DFT-PBEsol predicts that AsTe2 (space group C2/m, #12) (shear strain of +3% between the [001] and [010] directions) (remark: without LO-TO splitting) has a top zone-centre optical mode of 192 cm-1.

DFT-r2SCAN gives CrB-type zirconium monosilicide (uniaxial strain ∥ [010]: +2.4%) (remark: without LO-TO splitting) a top zone-centre optical mode of 395 cm-1.

r²SCAN+rVV10 predicts that VSn2Se4Te2 (space group C2/m, #12) (using the VPt2Se4Te2 cell parameters) (remark: without LO-TO splitting) has a top zone-centre optical mode of 265 cm-1.

DFT-PBEsol predicts that CoNi3Fe2 (space group P2/m) (remark: without LO-TO splitting) has a top zone-centre optical mode of 296 cm-1.

PET-OMat-S (machine-learned potential) predicts that intermetallic MnCoAl (space group P4/nmm, #129) (remark: without LO-TO splitting) has a top zone-centre optical mode of 348 cm-1.

vdW-DF3-opt2 gives PtS2Cl2 (space group C2/m) (+2.4% uniaxial strain along [010], other dimensions held) (remark: without LO-TO splitting) a top zone-centre optical mode of 423 cm-1.

DFT-HSE06 gives intermetallic MnCoZn4 (space group P4/mmm, #123) (remark: doubtful; without LO-TO splitting) a top zone-centre optical mode of 220 cm-1.

DFT-PBEsol gives Fr2SnCl4 (francium tin chloride) (space group I4/mmm, #139) (remark: without LO-TO splitting) a top zone-centre optical mode of 190 cm-1.

SevenNet-0 (machine-learned potential) gives ordered HgSn0.5Si0.5As2 (space group I-4, #82) (remark: without LO-TO splitting) a top zone-centre optical mode of 308 cm-1.

DFT-PBEsol gives ordered Cs0.25Rb0.25K0.5Br (space group P2/m, #10) (remark: without LO-TO splitting) a top zone-centre optical mode of 122 cm-1.

PET-OMAD-S (machine-learned potential) gives Ba2AgAuO4 (barium silver gold oxide) (space group C2/m, #12) (shear strain of +2.25% between the [100] and [001] directions) (remark: without LO-TO splitting) a top zone-centre optical mode of 551 cm-1.

DFT-PBEsol predicts that Mo2Ru2CoIrSi6 (space group Fmm2, #42) (shear strain of +3.6% between the [010] and [001] directions) (remark: without LO-TO splitting) has a top zone-centre optical mode of 380 cm-1.

DFT-r2SCAN gives In3Ga2P5 (space group Imm2) (remark: without LO-TO splitting) a top zone-centre optical mode of 366 cm-1.

r²SCAN+D3(BJ)-ATM predicts that ordered Sc0.25Al0.75N (space group R3m, #160) (remark: without LO-TO splitting) has a top zone-centre optical mode of 838 cm-1.

DFT-PBEsol gives indium monobismuthide (InBi) (space group I4/m, #87) (remark: without LO-TO splitting) a top zone-centre optical mode of 105 cm-1.

DFT-PBEsol gives HgPb3Se3Te (space group R3m) (remark: without LO-TO splitting) a top zone-centre optical mode of 166 cm-1.

DFT-PBEsol predicts that ordered LiGaS0.5Te1.5 (space group C2, #5) (remark: without LO-TO splitting) has a top zone-centre optical mode of 373 cm-1.

PET-OMAD-S (machine-learned potential) predicts that InAl5As3P3 (space group P3m1) (remark: without LO-TO splitting) has a top zone-centre optical mode of 445 cm-1.

PET-OMAD-S (machine-learned potential) gives Zr2InN (zirconium indium nitride) (space group R-3m, #166) (remark: without LO-TO splitting) a top zone-centre optical mode of 522 cm-1.

DFT-PBEsol gives Li3AgCl4 (lithium silver chloride) (space group R3m, #160) (remark: without LO-TO splitting) a top zone-centre optical mode of 407 cm-1.

PET-MAD-S 1.6 (machine-learned potential) gives InGa5P6 (indium gallium phosphide) (space group R3, #146) (remark: without LO-TO splitting) a top zone-centre optical mode of 377 cm-1.

DFT-r2SCAN predicts that KBiSe2 (potassium bismuth selenide) (space group R3m, #160) (under 3 GPa pressure) (remark: without LO-TO splitting) has a top zone-centre optical mode of 172 cm-1.

SevenNet-l3i5 (machine-learned potential) predicts that BeAu2I3Br (space group Cm, #8) (remark: without LO-TO splitting) has a top zone-centre optical mode of 559 cm-1.

DFT-r2SCAN predicts that Na4ZnAs2 (sodium zinc arsenide) (space group R-3m, #166) ((0001) biaxial strain, ε_∥ = -2.4%, ε_⊥ = 0) (remark: without LO-TO splitting) has a top zone-centre optical mode of 341 cm-1.

rVV10 predicts that TiSnPtS6 (space group P3m1) (remark: without LO-TO splitting) has a top zone-centre optical mode of 349 cm-1.

SevenNet-0 (machine-learned potential) predicts that intermetallic Y3RuNi2 (space group P4/mmm, #123) (remark: without LO-TO splitting) has a top zone-centre optical mode of 189 cm-1.

AM05 gives B2 CoGa (space group Pm-3m, #221) (shear strain of +4.5% between the [001] and [110] directions) (remark: without LO-TO splitting) a top zone-centre optical mode of 279 cm-1.

MACE-MPA-0 (machine-learned potential) gives intermetallic ScAgGa (space group P-6m2, #187) (remark: without LO-TO splitting) a top zone-centre optical mode of 197 cm-1.

DFT-PBEsol predicts that Sc3ZnAl3Si2 (scandium zinc aluminum silicide) (space group P-62m, #189) (remark: without LO-TO splitting) has a top zone-centre optical mode of 347 cm-1.

PET-MAD-S 1.6 (machine-learned potential) predicts that TaNi (space group P4/nmm) (remark: without LO-TO splitting) has a top zone-centre optical mode of 232 cm-1.

SevenNet-l3i5 (machine-learned potential) predicts that Heusler ZrAu2In (space group Fm-3m) (remark: without LO-TO splitting) has a top zone-centre optical mode of 111 cm-1.

DFT-PBEsol gives Mg2GaSi (magnesium gallium silicide) (space group Amm2, #38) (uniaxial strain ∥ [100]: -2.25%) (remark: without LO-TO splitting) a top zone-centre optical mode of 338 cm-1.